## (100)-oriented In₄AsP₃ surface (P4̄3m), terminated by a half-occupied layer of AsP, with 2 In beneath
r²SCAN+rVV10 results
mean of the two principal surface stresses (tension positive): 1.2 N/m

## α-TeO₂ (P4₁2₁2), Sn_{Te}
r²SCAN with HSE06 band edges results
remark: further charges may be stable
FWHM at 300 K of the luminescence from hole capture by a centre of charge -1: 0.61 eV

## HgCd2SeS2 (Cmc21), (310) surface, ending in HgCd2SeS2 over HgCd2SeS2
r²SCAN+rVV10 results
position of filled surface states above the valence band edge: 0.11 eV
mean of the two principal surface stresses (tension positive): 0.1 N/m

## WMo (Fd3̄m), neutral V_{Mo}, μ_Mo at the Mo-rich limit
DFT (r2SCAN) results
unrelaxed defect formation energy: 3.38 eV
net moment change: 0.0 Bohr magnetons

## alpha-P₃N₅ (C2/c), S_{N}, site 4a: 0 0 0
r²SCAN with HSE06 band edges results
zero-phonon line (ZPL) for hole capture at q = -1: 2.83 eV
relaxation energy E_rel (hole capture, initial charge -1): 1.72 eV
mean phonon energy Eph for capture of a hole by the -1 charge state: 50 meV
classical hole capture barrier from the configuration coordinate diagram (initial charge -1): 0.18 eV
PL peak position for radiative hole capture by the -1 charge state: 1.11 eV
FWHM at 300 K of the luminescence from hole capture by a centre of charge -1: 0.80 eV

## (011̄1)-oriented Mg₂ZnAs₂ surface (P3m1), As-terminated, with Zn beneath and, on the other side, As-terminated, with Mg beneath
DFT (r2SCAN) results
avg. surface energy γs: 0.76 J m-2
average of the principal surface stresses (mean of both faces, tension positive): -0.5 N/m

## C17H17ClN2O3 (P-1), N vacancy, site 2i at 0.46 0.76 0.42, in equilibrium with the phases into which the crystal would decompose
r²SCAN+rVV10 with HSE06 band edges results
formation energy at the VBM for charge state +1: 0.16 eV
formation energy at the VBM for charge state -1: 4.48 eV

## Cs3NiF7 (P4/mbm), (100) surface, ending in Cs over F
r²SCAN+U results
surface relaxation Δz of the outer Cs atoms (relative to the slab center, outward positive): -0.06 angstrom

## Sc₂GeN (R3̄m), neutral V_{Sc}, μ_Sc at the Sc-rich limit
DFT (r2SCAN) results
defect formation enthalpy ΔHf: 3.28 eV

## stannite-type Cu₂ZnGeS₄, neutral V_{S}, μ_S at the S-rich limit
DFT (r2SCAN) results
unrelaxed defect formation energy: 3.30 eV
net moment change: 0.0 Bohr magnetons

## 3R-AgGaO₂, Agᵢ, in equilibrium with the host's decomposition products
r²SCAN with HSE06 band edges results
formation energy at the VBM for charge state +1: 2.26 eV
formation energy at the VBM for charge state 0: 4.24 eV

## LiInMo₃O₈ (P3m1), Mo_{In}, optimal growth conditions for forming the defect
r²SCAN with HSE06 band edges results
remark: further charges may be stable
defect formation energy E^f for a mid-gap Fermi level: -0.04 eV

## monoclinic HfO₂, N_{O}-N_{O}
DFT (r2SCAN) results
ε(4+/3+) − Ev: 0.65 eV
ε(3+/2+) − Ev: 1.36 eV
ε(2+/+) − Ev: 1.79 eV
ε(+/2-) − Ev: 1.82 eV

## (202̄1)-oriented LuCuS₂ surface (P3m1), S-terminated, with Lu beneath, from the bulk band edges
DFT (r2SCAN) results
E_vac − E_CBM: 3.60 eV

## (101̄)-oriented TmP₅ surface (P2₁/m), terminated by 2 P, with TmP₂ beneath, from the bulk band edges
DFT (r2SCAN) results
remark: 4f levels left out
E_vac − E_CBM: 5.34 eV

## PaOIBr (R3m)
r²SCAN+rVV10 results
N(EF) with SOC: 0.08 per eV per atom

## Ag₂BeGeSe₄ (I4̄), Sb_{Ge}
r²SCAN with HSE06 band edges results
number of unpaired electrons in the +1 charge state: 0.00
number of unpaired electrons in the 0 charge state: 1
number of unpaired electrons in the -1 charge state: 0.00

## Ag₂O₃ (Fdd2), F_{O}, Wyckoff 8a, (x, y, z) = (0, 0, 0.09), μi fixed by the compound's decomposition products
r²SCAN with HSE06 band edges results
remark: further charges may be stable
defect formation energy E^f for a mid-gap Fermi level: -0.27 eV

## diamond cubic Si (Fd3̄m), Cuᵢ-C_{Si}
hybrid DFT (HSE06) results
remark: C_Si–Cu_i(0) is lower with its parts further apart
metastable ε(+/0) − Ev: 1.00 eV
metastable Ec − ε(+/0): 0.14 eV

## CrF2 (P21/c)
r²SCAN+U results
Cr–F nearest-neighbor distance: 1.98 angstrom

## Al₆Ge₅ (R3̄c), neutral V_{Al}, μ_Al at the Al-rich limit
DFT (r2SCAN) results
defect formation enthalpy ΔHf: 1.53 eV

## AlMoO4 (Cmmm), (311) surface, ending in O over O and AlMo, from the bulk band edges
r²SCAN+U results
E_vac − E_CBM: 5.75 eV

## (121)-oriented CaSnO₃ surface (Imma), terminated by 2 O, with O beneath
DFT (r2SCAN) results
surface relaxation Δz of the outer O atoms (relative to the slab center, outward positive): -0.12 angstrom

## (110)-oriented fluorite-type PtAl₂ surface, terminated by a half-occupied layer of PtAl₂, with PtAl₂ beneath
DFT (r2SCAN) results
vacuum work function: 4.38 eV